Compound & Symmetry & experiment & Method & Remark & Result \\
\hline
Sc₂SbAsO₆ & #160 & - & DFT-r2SCAN & - & minimum optical phonon frequency ω_min at the Γ point (imaginary modes negative) 75.98 cm⁻¹; one-third of the trace of the high-frequency dielectric tensor 4.036; isotropically averaged refractive index n(λ → ∞) 2.009; refractive index difference ne − no -0.117 \\
LiLuS₂ & #166 & - & vdW-DF2 & - & bulk modulus B 49 GPa \\
Sc4Ag4AlIn3 & Imm2 & - & optB88-vdW & doubtful: it includes the strain energy of another functional's geometry & formation energy from the elements -0.4 eV per atom \\
rock-salt GaN & Fm-3m & GaN (2H, P63mc): band gap 3.4 eV & DFT-r2SCAN & - & theoretical min. direct gap 3.337 eV \\